First-principles data

According to DFT-r2SCAN, a Zn atom (bonded to 4 O; 3.38 Å from the defect) at an O vacancy holding two H (charge 0; as two H on metals; the missing O was bonded to 2 In and 2 Zn; nearest metals Zn at 2.1 Å, Zn at 2.1 Å, In at 2.2 Å, In at 2.8 Å and Zn at 3.2 Å) in amorphous In-Zn oxide (In:Zn = 1:5) (remark: such values missed their lab check; a learned potential made the glass) has a quadrupole coupling C_Q of ⁶⁷Zn of -18.3 MHz and a field-gradient asymmetry η of 0.65.
At the r²SCAN with semicore states level, a Zn atom (bonded to 4 O at 1.95 to 2.02 Å) (the higher in coupling of 2 such) in amorphous indium zinc oxide with an atomic In:Zn ratio of 1:2 (quenched structure 7, no defects) (remark: such values missed their lab check; a learned potential made the glass) shows a quadrupole coupling C_Q of ⁶⁷Zn of 10.0 MHz.